Calculated properties

NaCuBi2O2S2 in P-4m2 was studied in HSE06+D3(BJ), where its photon energy at which the absorption coefficient reaches 10 μm⁻¹ equals 3.074 eV, its R at 589 nm equals 26.72 %, its n at 589 nm equals 3.131, its extinction coefficient k at 589 nm equals 0.157, its n at 193 nm equals 2.224 and its extinction coefficient k at 193 nm equals 2.139. Within r2SCAN, K3Cd2F7 (potassium cadmium fluoride) in I4/mmm, No. 139 (lattice fixed to that of K3Zn2F7) is found to have a photon energy at which the absorption coefficient reaches 10 μm⁻¹ of 6.810 eV, a R at 589 nm of 3.886 %, a n at 589 nm of 1.491, an extinction coefficient k at 589 nm of 0.000, a n at 193 nm of 1.720 and an extinction coefficient k at 193 nm of 0.048.